Calculated properties

When O trapped at a vacancy in Pt (platinum) in No. 225 (vacancy creation plus O insertion from an O₂ gas reservoir, O–Pt coordination number 3) is calculated with PBEsol on rescaled r²SCAN geometries (remark: not checked against measurements; run without spin, though r2SCAN would give the crystal moments), the solution energy without ZPE correction is 1.32 eV and the solution energy including r2SCAN zero-point energy is 1.36 eV.
We ran optB86b-vdW on r²SCAN geometries on Si on Cu's site in CuAl2 in I4/mcm (rich limits set by the pure elements or spontaneous vacancies, ignoring other compounds) (remark: not checked against measurements) and found that its Si impurity formation energy in the Cu-rich limit, referenced to bulk Si is 0.76 eV and its Si impurity formation energy in the Al-rich limit, referenced to bulk Si is 0.28 eV.
We ran r²SCAN+rVV10 on rescaled r²SCAN geometries on F trapped at a vacancy of Al in TiAl3 in I4/mmm (the lowest of the inequivalent Al sites, F next to 2 Ti and 2 Al, including the vacancy's formation, F taken from HF with release of H2, removed Al referred to the pure element) (remark: not checked against measurements) and found that its solution energy without ZPE correction is 2.10 eV and its solution energy including r2SCAN zero-point energy is 2.03 eV.
When an extra Sb atom in amorphous fluorosilicate glass (SiOF) with 7% F (net charge -1, Fermi energy at midgap, cell average over ground-state sites) is calculated with PBEsol on r²SCAN geometries (remark: not checked against measurements; the glass is a bond-switching model), the dissolution energy relative to bulk Sb is 4.99 eV and the solution energy with a gas-phase Sb atom as reference is 1.89 eV.
We ran PBEsol on rescaled r²SCAN geometries on O in an interstitial position (Oᵢ) in Ni₂Al₃ in No. 164 (most stable site, O next to 4 Al, host Ni displaced off the lattice sites, O taken from O2 gas) (remark: not checked against measurements) and found that its solution energy without ZPE correction is -2.52 eV and its solution energy including r2SCAN zero-point energy is -2.50 eV.
We ran PBEsol on r²SCAN geometries on interstitial Ti in W2N in I41/amd (remark: not checked against measurements; the host's order may not be its lowest; a lower, disordered structure isn't counted; it pushes an atom of W off its site) and found that its dissolution energy of Ti, referenced to bulk Ti is 5.30 eV.
When Cu replacing Si (Cu(Si)) in CoSi₂ (cobalt disilicide) in No. 225 (rich conditions defined by equilibrium with the elemental solids or by vacancy formation energies falling to zero, other intermetallic or compound phases disregarded) is calculated with DFT-r2SCAN (remark: not checked against measurements), the Cu impurity formation energy in the Co-rich limit, referenced to bulk Cu is 1.05 eV and the Cu impurity formation energy in the Si-rich limit, referenced to bulk Cu is 1.66 eV.
We ran PBE0-D3(BJ) on r²SCAN+rVV10 geometries on one Cl2 molecule in amorphous phase of SiO₂ (at the minimum-energy site of one simulation cell, centre 3.02 Å from the closest atom of the guest-free glass, closest contact Cl···O = 2.52 Å) (remark: not checked against measurements; a learned potential made the glass) and found that its gas insertion energy E_ins (w.r.t. the free gas, negative for binding) is -0.26 eV.